Calculated properties

Q: What does HSE06 on r²SCAN geometries give for a Ga atom (bonded to 5 O; 2.80 Å from the defect) at an O vacancy (charge +2; the missing O was bonded to 2 In, 1 Ga and 1 Zn; nearest metals In at 2.3 Å, Zn at 2.4 Å, In at 2.5 Å, Ga at 2.8 Å and Zn at 3.3 Å) in amorphous InGaZnO4 (remark: such values missed their lab check; a learned potential made the glass)?
A: The ⁷¹Ga quadrupolar coupling constant C_Q is 22.3 MHz.